LuPd2Ga2 (space group I4/mmm) was studied in OFR2, where its density of states within about 0.2 eV of the Fermi energy equals 0.591 states/eV per atom.

ScPdNi4 (space group F-43m) (-1.5% uniaxial strain along [110]) was studied in SG4, where its density of states within about 0.2 eV of the Fermi energy equals 1.152 states/eV per atom, its strain-induced change in total energy equals 2.211 meV atom⁻¹ and its σ_uniaxial (tensile > 0) equals -3.724 GPa.

beta-ZrSi (space group Cmcm) was studied in r2SCAN meta-GGA, where its density of states within about 0.2 eV of the Fermi energy equals 0.269 states/eV per atom, its ⟨vF⟩ equals 5.139 10⁵ m/s, its direction-averaged Drude plasma frequency equals 3.644 eV and its ρ0λ averaged over transport directions equals 23.73 10⁻¹⁶ Ω m².

Ti2VAu (space group P4/mmm) was studied in r2SCAN meta-GGA (remark: doubtful: the average over energy may be far from the value at the Fermi level itself, and can even change the other way), where its density of states within about 0.2 eV of the Fermi energy equals 1.016 states/eV per atom.

Within optB88-vdW, Ti2Ta5Hf (space group I4/mmm) is found to have a density of states within about 0.2 eV of the Fermi energy of 1.774 states/eV per atom.

Within PBEsol+D3(BJ), SrLiO2 (space group P4/mmm) (on the lattice of SrAgO2) is found to have a density of states within about 0.2 eV of the Fermi energy of 1.218 states/eV per atom and a ⟨vF⟩ of 1.787 10⁵ m/s.

Within DFT (PBEsol), TiNbGeC (space group P6_3mc) is found to have a density of states within about 0.2 eV of the Fermi energy of 0.498 states/eV per atom, a Hill-averaged shear modulus GH of 95.12 GPa, an E_VRH of 244.1 GPa, a stiffness matrix element C11 of 276.6 GPa, a stiffness matrix element C12 of 140.7 GPa and a stiffness matrix element C13 of 136.8 GPa.

Within mTASK, LaYCo (space group Immm) (+1.6% uniaxial strain along [100]) is found to have a density of states within about 0.2 eV of the Fermi energy of 0.700 states/eV per atom.